Computed values

B4O3N2 [P1]
functional: HSE06 hybrid DFT
calculated band gap Eg: 6.0 eV

Pt2HgTe3 [P-3m1]
functional: r2SCAN+rVV10
theoretical density: 10.90 g/cm³
signed distance to the hull of all other phases (positive above): -33 meV per atom
atomization energy per atom: 3.77 eV atom⁻¹
electronic DOS g(EF): 0.20 per eV per atom